* conversion of aqueous [Al(C$_{2}$H$_{5}$NO$_{2}$)(OH)(H$_{2}$O)$_{4}$]²⁺ to [Al(C$_{2}$H$_{4}$NO$_{2}$)(OH)(H$_{2}$O)$_{3}$]⁺ and H⁺ accompanied by loss of one H$_{2}$O, ligand, in any protonation state: glycinate: PBE0-D3(BJ)/SMD//B3LYP-D4 with 12 explicit outer waters (remark: the same calculation in ωB97M-V/SMD missed its lab check; the method's mean absolute error on like measurements is 2.2 log units) dissociation constant (pKa, 25 °C) 0.5
* the aqueous equilibrium [Pd(C3H4N2)(H2O)3]²⁺ ⇌ [Pd(C3H4N2)(OH)(H2O)2]⁺ + H⁺, ligand, in any protonation state: imidazole: ωB97M-V/C-PCM//B3LYP-D4 with no outer waters and a literature proton hydration energy (remark: the same calculation in ωB97M-V/SMD missed its lab check) dissociation constant (pKa, 25 °C) -4.2